DFT results

Task: estimate the G0W0@r²SCAN (with r²SCAN's spin-orbit coupling added) result for Bi2O2(SO3) (P1).
Answer: calculated least direct gap by G0W0 with spin-orbit coupling 3.91 eV and calculated excess of the least direct gap over the band gap by G0W0 with spin-orbit coupling 0.75 eV

Task: estimate the G0W0@r²SCAN result for bixbyite scandium oxide.
Answer: calculated least direct gap by G0W0 with spin-orbit coupling 6.48 eV and calculated excess of the least direct gap over the band gap by G0W0 with spin-orbit coupling 0.00 eV

Q: What does G0W0@r²SCAN (with r²SCAN's spin-orbit coupling added) give for Ba3Zr2O7 (I4/mmm)?
A: The calculated least direct gap by G0W0 with spin-orbit coupling is 5.40 eV and the calculated excess of the least direct gap over the band gap by G0W0 with spin-orbit coupling is 0.18 eV.

Q: What does G0W0@r²SCAN (with r²SCAN's spin-orbit coupling added) give for CdAs2 (Pna21)?
A: The calculated least direct gap by G0W0 with spin-orbit coupling is 1.67 eV and the calculated excess of the least direct gap over the band gap by G0W0 with spin-orbit coupling is 0.02 eV.

Q: What does G0W0@r²SCAN give for AlSiCN (Pmc2_1)?
A: The calculated least direct gap by G0W0 with spin-orbit coupling is 3.64 eV and the calculated excess of the least direct gap over the band gap by G0W0 with spin-orbit coupling is 0.28 eV.

Task: estimate the G0W0@r²SCAN (with r²SCAN's spin-orbit coupling added) result for Ba3Ga3N5 (C2/c).
Answer: calculated least direct gap by G0W0 with spin-orbit coupling 2.70 eV and calculated excess of the least direct gap over the band gap by G0W0 with spin-orbit coupling 0.06 eV

Task: estimate the G0W0@r²SCAN (with r²SCAN's spin-orbit coupling added) result for BiOS (I4/mmm).
Answer: calculated least direct gap by G0W0 with spin-orbit coupling 1.58 eV and calculated excess of the least direct gap over the band gap by G0W0 with spin-orbit coupling 0.56 eV

Task: estimate the G0W0@r²SCAN (with r²SCAN's spin-orbit coupling added) result for ordered Mg0.2Cd0.8Se (I-4).
Answer: calculated least direct gap by G0W0 with spin-orbit coupling 2.13 eV and calculated excess of the least direct gap over the band gap by G0W0 with spin-orbit coupling 0.00 eV

Task: estimate the G0W0@r²SCAN (with r²SCAN's spin-orbit coupling added) result for BaGe2P2 (P4_2mc).
Answer: calculated least direct gap by G0W0 with spin-orbit coupling 1.42 eV and calculated excess of the least direct gap over the band gap by G0W0 with spin-orbit coupling 0.10 eV

Q: What does G0W0@r²SCAN (with r²SCAN's spin-orbit coupling added) give for Mg2HgTe3 (Cmc2_1)?
A: The calculated least direct gap by G0W0 with spin-orbit coupling is 2.32 eV and the calculated excess of the least direct gap over the band gap by G0W0 with spin-orbit coupling is 0.00 eV.

Task: estimate the G0W0@r²SCAN (with r²SCAN's spin-orbit coupling added) result for Ra5Si2N6 (P2_12_12_1).
Answer: calculated least direct gap by G0W0 with spin-orbit coupling 1.87 eV and calculated excess of the least direct gap over the band gap by G0W0 with spin-orbit coupling 0.07 eV

Q: What does G0W0@r²SCAN (with r²SCAN's spin-orbit coupling added) give for Ga4Al2O9 (P-3c1)?
A: The calculated least direct gap by G0W0 with spin-orbit coupling is 6.59 eV and the calculated excess of the least direct gap over the band gap by G0W0 with spin-orbit coupling is 0.16 eV.